Calculated properties

formula; space group; method; result
TlMnTc2O8; #12; r²SCAN; atomic volume 17.1 A^3/atom
Ca5MgSe6; #12; r2SCAN+rVV10; "mean Bader basin volume V_Bader of Ca 13.6 Å^3; mean Bader basin volume V_Bader of Mg 6.6 Å^3; mean Bader basin volume V_Bader of Se 37.3 Å^3"
Fe4CoAl; #123; r²SCAN; "occupation n_3d per Fe atom 6.8; iron 3d band centre (filled states only, Fermi level at zero) -2.73 eV; occupation n_3d per Co atom 7.7; cobalt 3d band centre (filled states only, Fermi level at zero) -2.73 eV; occupation n_3p per Al atom 2.6; aluminum 3p band centre (filled states only, Fermi level at zero) -4.05 eV"
U2O2Cl5; #65; r2SCAN+U; ΔE to next VB (same spin) 0.81 eV